PBE+D3 run on Ga2SiO5 (Pnma, no. 62), neutral Si self-interstitial, 32-atom supercell, referenced to the pure elements (remark: doubtful: it includes the strain energy of another functional's geometry) finished: defect formation enthalpy ΔHf = 3.91 eV
LDA run on BiSbTe3 (R3m, no. 160), two-dimensional structure, 1L finished: calculated minimum vertical band gap = 1.004 eV
MACE-MPA-0 (machine-learned potential) run on BiCuSeO (P4/nmm, no. 129), (100) face, 7.9 Å thick film finished: specific surface energy = 0.33 J m-2
LDA run on 1T-vanadium ditelluride, two-dimensional structure, 2-layer finished: net spin moment = 0.00 μB/atom